{"formula": "Na3AgSb4Se7S", "sg": "Cm", "xc": "PBEsol", "formation energy [eV/atom]": -0.51}
{"formula": "Hf3CN2", "sg": "Immm", "xc": "SCAN", "remark": "doubtful: it includes the strain energy of another functional's geometry", "energy of mixing from HfN and HfC in the Fm-3m structure [meV/atom]": -66.08}
{"formula": "SrNi2As2", "sg": "I4/mmm", "case": "(101) face, 3.9 Å film", "xc": "MACE-MPA-0 (machine-learned potential)", "surface energy [J/m2]": 0.64}
{"formula": "HfTiGeSi3", "sg": "C2", "xc": "optB88-vdW", "density of states within about 0.2 eV of the Fermi level [states/eV per atom]": 0.349}
{"formula": "YScInN3", "sg": "Imm2", "case": "(010) face, 9.5 Å film", "xc": "PBE", "surface energy [J/m2]": 0.87}
{"formula": "SnSi3", "sg": "Pmn21", "case": "(100) surface, 6.0 Å film, hydrogen-capped", "xc": "BLYP", "electron affinity [eV]": 3.05}
{"formula": "mohite (dicopper tin trisulfide)", "case": "zinc replacing copper (ZnCu) (site 1 of 2), 25% Zn", "xc": "r2SCAN+D3(BJ)", "calculated widest gap near the Fermi level [eV]": 0.256, "calculated gap between filled and empty levels [eV]": 0.000}
{"formula": "tetragonal lanthanum oxychloride", "sg": "P4/nmm", "case": "(100) face, 6.2 Å film", "xc": "PBE", "electron affinity [eV]": 1.66}
{"formula": "MgCu2-type ScAl2", "xc": "PBE", "remark": "doubtful", "density of states within about 0.4 eV of the Fermi level [states/eV per atom]": 0.542}
{"formula": "HfMoN2", "sg": "P-6m2", "case": "(11-20) face, 5.9 Å film", "xc": "PBEsol", "work function [eV]": 4.00}
{"formula": "D022 VPd3", "case": "(100) face, 7.6 Å film", "xc": "WC", "remark": "doubtful", "work function [eV]": 4.64}
{"formula": "HfZrH4", "sg": "C2/m", "case": "(010) face, 7.0 Å film", "xc": "PET-MAD-S 1.6 (machine-learned potential)", "surface energy [J/m2]": 1.84}
{"formula": "Cu3TaTe3Se", "sg": "R3m", "xc": "PET-OMat-S+D3(BJ) (machine-learned potential)", "shear modulus (Hill average) [GPa]": 23.73, "Young's modulus (Hill average) [GPa]": 58.13, "highest zone-centre vibration of the computed cell [cm⁻¹]": 256.2, "energy of mixing from Cu3TaTe4 and Cu3TaSe4 in the P-43m structure [meV/atom]": 0.149}
{"formula": "zinc-blende silicon carbide", "case": "(110) face, 4.6 Å film, hydrogen-capped", "xc": "HSE06@PBE", "calculated smallest direct gap [eV]": 3.853, "experiment": "bulk SiC (cubic, F-43m): smallest direct gap 6.0 eV (300 K)"}
{"formula": "Mg3S2Te", "sg": "P3m1", "case": "antimony replacing magnesium (SbMg) (next to 1 S and 3 Te), 1 in 12", "xc": "PBE", "remark": "doubtful: the moment doesn't fit the electron count, so bands are partly filled on this k-mesh", "net spin moment of the cell [μB]": 0.667, "largest spin moment on one atom [μB]": 0.184}
{"formula": "MoW3S8", "sg": "R3m", "case": "two-dimensional structure, 1 layer", "xc": "r2SCAN+D3(BJ)", "electron affinity [eV]": 4.06}
{"formula": "Al3NAs2", "sg": "I-4m2", "xc": "PBE", "lattice constant a [Å]": 3.764, "lattice constant c [Å]": 15.39, "density [g/cm³]": 3.728, "mean distance to the nearest neighbour [Å]": 2.232, "shortest distance between two atoms [Å]": 2.054}
{"formula": "phosphorus (P)", "case": "antimony substitutional (SbP) in a sheet, 5.56% Sb", "xc": "LDA", "remark": "doubtful", "ionization energy [eV]": 6.25}
{"formula": "Rb4SrMgZn2F12", "sg": "I4/mmm", "xc": "mBJ", "calculated band gap [eV]": 7.60}
{"formula": "TiMoN2", "sg": "P-3m1", "case": "(11-20) surface, 9.9 Å film", "xc": "PBE", "remark": "doubtful: it includes the strain energy of another functional's geometry", "surface energy [J/m2]": 2.41}
{"formula": "HfZrTi6N8", "sg": "Amm2", "xc": "PBE", "volume [Å³/atom]": 10.3}
{"formula": "cubic barium chloride", "case": "(110) face, 15.5 Å film", "xc": "PBEsol+D3(BJ)", "surface energy [J/m2]": 0.48}
{"formula": "ZrTiN2", "sg": "R-3m", "case": "neutral antisite zirconium on the titanium sublattice (ZrTi), 28-atom cell, from the pure elements", "xc": "LAK", "remark": "doubtful: it includes the strain energy of another functional's geometry", "formation energy [eV]": 0.36}
{"formula": "NiSi", "sg": "Pmmn", "case": "(010) surface, 8.2 Å film", "xc": "vdW-DF2", "surface energy [J/m2]": 1.10}
{"formula": "linnaeite (tricobalt tetrasulfide)", "case": "tellurium replacing sulfur (TeS), 6.25% Te", "xc": "PBE", "lattice constant a [Å]": 9.360, "mean distance from the doped site to its 4 nearest neighbours [Å]": 2.477, "change in volume per atom [%]": 2.354}
{"formula": "PtPb", "case": "(10-10)-oriented slab, about 11 Å thick", "xc": "PBE", "work function [eV]": 4.00}
{"formula": "InGa3N4", "sg": "Pm-3m", "xc": "r2SCAN+D4", "remark": "doubtful", "density of states within about 0.4 eV of the Fermi level [states/eV per atom]": 0.040}
{"formula": "BiSbTe3", "sg": "P2/m", "xc": "MACE-MPA-0 (machine-learned potential)", "remark": "doubtful: it includes the strain energy of another functional's geometry", "formation energy [eV/atom]": -0.21}
{"formula": "antimony telluride (Sb2Te3)", "sg": "R-3m", "case": "two-dimensional structure, 1 layer", "xc": "LDA", "electron affinity [eV]": 4.48}
{"formula": "In6As5Sb", "sg": "P3m1", "case": "sulfur replacing arsenic (SAs) (site 1 of 5), 1 in 15", "xc": "r2SCAN", "substitution energy [eV]": -0.05}
{"formula": "Ag3Cd3Sn2", "sg": "Pmm2", "xc": "rSCAN", "remark": "doubtful: it includes the strain energy of another functional's geometry", "formation energy [eV/atom]": 0.08}
{"formula": "Zn2SiO4", "sg": "I-42d", "case": "Sb substituting for Zn, 1 in 8", "xc": "r2SCAN+D3(BJ)", "remark": "doubtful: it includes the strain energy of another functional's geometry", "substitution energy [eV]": 4.16}